First-principles data

| Formula | Space group | System | Functional | Remark | Result |
|---|---|---|---|---|---|
| C<sub>6</sub>Si<sub>5</sub>Sn | P3m1 | - | r2SCAN | - | E<sub>f</sub> -0.07 eV/atom |
| Ba<sub>2</sub>CoAuN (barium cobalt gold nitride) | P4/mmm | - | PBEsol | - | density of states within about 0.2 eV of the Fermi energy 0.455 states/eV per atom; Voigt–Reuss–Hill shear modulus 31.88 GPa; E<sub>Hill</sub> 82.92 GPa; single-crystal elastic constant C11 115.5 GPa; single-crystal elastic constant C12 32.10 GPa; single-crystal elastic constant C13 27.17 GPa |
| MgSe<sub>4</sub>SiTl<sub>2</sub> | I-42m | +1% (001) biaxial strain | HSE06 | - | cell parameter a 8.231 Å; c-axis length 6.543 Å; crystallographic density D<sub>x</sub> 5.821 g cm⁻³; mean NN distance 2.577 Å; minimum first-shell coordination distance d<sub>min</sub> of Se 2.293 Å; distance from Se to its farthest first-shell neighbor 2.293 Å |
| Tl4ICl3 | Cm | - | HSE06 | - | calculated energy band gap 2.77 eV |
| MgSe<sub>2</sub>Te<sub>2</sub>Zn<sub>3</sub> | P3m1 | - | r2SCAN0 | - | calculated energy band gap 2.64 eV |
| SrNiF<sub>6</sub> (strontium nickel fluoride) | R-3 | at the lattice parameters of CaNiF<sub>6</sub> | HLE17 | - | calculated E<sub>g</sub>^dir 2.057 eV |
| MgVO3 | Cmcm | -3% uniaxial strain along [001], other dimensions held | HSE06 | - | mean NN distance 1.804 Å; minimum first-shell coordination distance d<sub>min</sub> of V 1.633 Å; distance from V to its farthest first-shell neighbor 1.633 Å |
| RuIr<sub>3</sub>O<sub>8</sub> (ruthenium iridium oxide) | R-3 | - | HSE06 | - | density of states within about 0.4 eV of the Fermi energy 0.491 states/eV per atom |
| HI<sub>2</sub>Nd | P6<sub>3</sub>/mmc | shear strain of +1.5% between the [11-20] and [0001] directions | r2SCAN+SOC | doubtful: the cells may be in different spin or electronic states, so their differences needn't come from the stated change | largest local spin magnetic moment μ<sub>spin</sub> 2.695 μ_B; highest atom-resolved orbital moment m<sub>L</sub> in absolute value 0.617 μ_B |
| K2TeS2 | Cmc21 | - | HSE06 | - | crystallographic density D<sub>x</sub> 2.966 g cm⁻³; mean NN distance 2.771 Å; cell parameter a 7.605 Å; lattice parameter b 10.41 Å; c-axis length 7.636 Å; ⟨d⟩ from the K site to its 9 NNs 3.473 Å |
| Ag2 Mg1 Si1 Te4 | I-42m | - | PBEsol | - | m<sub>e</sub>* 0.09 m₀ |
| CsRbPdF<sub>4</sub> (cesium rubidium palladium fluoride) | Pmmm | - | N12 | - | volume per atom 22.9 Å3/atom |
| TiMoSi3C5 | P3m1 | +1% biaxial strain in the (0001) plane | HSE06 | - | calculated energy band gap 0.00 eV |
| RbInO2 | R-3m | +1.5% uniaxial strain along [0001] | r2SCAN+rVV10 | - | ΔE vs. the undeformed cell 1.603 meV per atom; stress along the uniaxial loading direction (positive for tension) 2.429 GPa |
| NaCu2AsTe4 | I-42m | - | HSE06 | without LO-TO splitting | highest optical phonon frequency at Γ 229 cm-1 |
| Mo2WRu3Ni6 | C2/m | -1.2% biaxial strain in the (001) plane | HISS | - | density of states within about 0.4 eV of the Fermi energy 0.484 states/eV per atom; ΔE vs. the undeformed cell 6.587 meV per atom; mean biaxial stress (tension positive) -7.507 GPa |